| Crystal | Symmetry | Case | Functional | Remark | Result |
|---|---|---|---|---|---|
| amorphous phase of In-Ga-Zn-O with 2:3:1 cation stoichiometry | - | O atom (bonded to 1 In and 2 Ga at 1.82 to 2.26 Å) (the higher in coupling of 2 such), defect-free, melt-quenched sample 3 | r2SCAN with semicore states | such values missed their lab check; a learned potential made the glass | ¹⁷O quadrupolar coupling constant C_Q 4.98 MHz |
| amorphous ternary oxide containing gallium and zinc in a mole ratio of 5 to 1 | - | O atom (bonded to 1 Ga and 2 Zn at 1.79 to 1.91 Å), defect-free, melt-quenched sample 7 | r2SCAN with semicore states | such values missed their lab check; a learned potential made the glass | ¹⁷O quadrupolar coupling constant C_Q 6.11 MHz |
| polar orthorhombic (Pca21) ZrO2 with Al on 12.5% of the cation sites and compensating vacancies on 3.12% of the O sites, with the dopants filling adjacent cation planes in turn, normal to the polar phase's c axis | - | stress-free, Zr28Al4O62 cell, single domain, axis 1 the long one and 3 along the polarization as counted from fluorite | r2SCAN | not checked against measurements; the polar phase is strongly distorted | stiffness matrix element C11 257 GPa; stiffness matrix element C22 364 GPa; stiffness matrix element C33 369 GPa; stiffness matrix element C23 124 GPa; stiffness matrix element C13 74 GPa; stiffness matrix element C12 106 GPa |
| cassiterite (tin(IV) oxide) | - | N-for-O substitution, overall spin moment 2 μB when the defect charge is +3, 1 μB when it is +2 | DD-r2SCAN + one-dimensional multiphonon theory with HSE06 coupling | it has rearranged away from the named sites; one charge is never the lowest (negative U); the repulsion is overstated; such values missed their lab check badly, and real capture can be far faster | direct multiphonon-emission cross section for valence-band hole capture at 300 K, q = +2 5.7e-21 cm² |
| HfZrO4 | Pc | Al on Zr's site next to La on Zr's site, polar orthorhombic phase, Hf and Zr in alternate (001) planes, charge -1, spin 1/2, about C1 symmetry, nucleus: Hf with 7 O at 2.05 to 2.21 Å, 2.21 Å from the atom with the most spin | PBEsol on HSE06 geometries | this charge is never the stable one | Voronoi spin population of the atom -0.008 electrons |
| bilayer of GaSe-type In2SeTe (Se-In-In-Te from the bottom) on GaSe-type In2SeTe (Te-In-In-Se from the bottom) midway between AbbA BccB and AbbA CaaC stacking | - | stacking written from the bottom layer up, anion sites capitalized | HSE06-D3(BJ) on r2SCAN+rVV10 geometries | not checked against measurements; sensitive to the layer spacing, which this method didn't relax | stacking energy relative to AbbA BccB 37.36 meV per unit cell |
| acidic Al–O hydrolysis (cluster: AlCl2(H2O)-OAl(OH)2(H2O), model for: Al2O3, etchant: aq. H3O⁺) | - | 3 extra explicit H2O, [etchant] = 1 M, hydrolysis pathway | B3LYP-D4/C-PCM | this method missed its lab check; the metal has fewer neighbors than in many solids, so may react far more easily than its film; the metal may hold too few waters; ωB97M-V's barriers on metals are below measured ones; forms with a further bridge, which can be much lower, were left out | free-energy increase ΔG at 25 °C between the two states identified by ωB97M-V as setting the barrier 28.7 kJ mol⁻¹ |
| GaAs(110), with one OH on each top Ga and one H on each top As | - | band of the antisymmetric deformation of CH3 bonded to Si (6 modes per cell) at the reacting site after the step O-H* + SiMe3(NMe2) → O-SiMe3* + HNMe2, 1.4 nm² cell | rev-vdW-DF2 | not checked against measurements; the product may have lower forms | out-of-plane IR intensity per cell 7.1 km/mol |
| monoclinic GaAl7N8 | Cm | Ar in an interstitial position, chemically ordered alloy | HSE06 | the guest may have taken a host atom's site; this charge state isn't settled | nearest-neighbor Ar-Al distance (charge state +3) 2.43 Å |
| breaking of the Sn-O bond in a cluster model of SnO, Sn(OH)-OSnOH, on reaction with H3PO4 in the aqueous phase | - | 3 added explicit waters, c(etchant) = 1 mol/L, via initial addition of the new group to the metal | LC-ωPBE-D3(BJ)/SMD//B3LYP-D4 | this method missed its lab check; the change with temperature is unreliable; rough, as its top isn't a saddle; the metal has fewer neighbors than in many solids, so may react far more easily than its film; the metal may hold too few waters; ωB97M-V's barriers on metals are below measured ones; forms with a further bridge, which can be much lower, were left out | base-10 logarithm of the per-bond Eyring rate in s⁻¹ at 80 °C and an etchant concentration of 1 mol L⁻¹ 8.6; base-10 logarithm of the per-bond Eyring rate in s⁻¹ at 160 °C and an etchant concentration of 1 mol L⁻¹ 9.1 |
| cubic IrAl | Pm-3m | vacancy-assisted Os migration, from substitutional Os on the Al sublattice plus an Al vacancy, the most stable pair having Os on an Ir site | RPBE on r2SCAN geometries | the same calculation in r2SCAN missed its lab check; an upper bound | activation energy of diffusion at a fixed vacancy concentration 1.54 eV |
| a-InGaZnO4 | - | one Ar atom, at one cell's bottleneck, in a ring of 1 Ga, 2 In, 2 Zn and 5 O atoms, centred 1.79 Å from the nearest atom of the undisturbed glass, closest contact Ar to In 2.54 Å | transition-state theory on r2SCAN+rVV10 | not checked against measurements; a learned potential made the glass; bonds of the glass change; one of the path's saddles is unconfirmed, so the barrier may be too low; a lower path may be missing; uncertain by an order of magnitude or more; a real film may be far more permeable | log₁₀ gas permeability in mol·m/(m²·s·Pa), that cell, dilute limit, 25 °C -84.1; log₁₀ gas permeability in mol·m/(m²·s·Pa), that cell, dilute limit, 200 °C -58.3; log₁₀ gas permeability in mol·m/(m²·s·Pa), that cell, dilute limit, 400 °C -45.2 |